1. lautite (CuAsS): HSE06 with spin–orbit coupling intrinsic conductivity per unit relaxation time (σ/τ) at T = 300 K 2.9e-05 ×10¹⁸ per Ω m s, intrinsic conductivity per unit relaxation time (σ/τ) at T = 600 K 0.023 ×10¹⁸ per Ω m s, intrinsic conductivity per unit relaxation time (σ/τ) at T = 900 K 0.30 ×10¹⁸ per Ω m s
2. Zn2SiO4 (No. 121): DFT-r2SCAN (remark: without LO-TO splitting) ω_max(Γ) 911 cm^-1
3. AgIn3P2Te2 (No. 115), holes: HSE06 with spin–orbit coupling max. power factor/τ (T = 300 K) 23 ×10¹⁰ W/(m K² s), max. power factor/τ (T = 600 K) 45 ×10¹⁰ W/(m K² s), max. power factor/τ (T = 900 K) 61 ×10¹⁰ W/(m K² s)
4. Ba2InO3Br (No. 129), holes: r2SCAN with spin–orbit coupling max. power factor/τ (T = 300 K) 7.1 ×10¹⁰ W/(m K² s), max. power factor/τ (T = 600 K) 13 ×10¹⁰ W/(m K² s), max. power factor/τ (T = 900 K) 22 ×10¹⁰ W/(m K² s)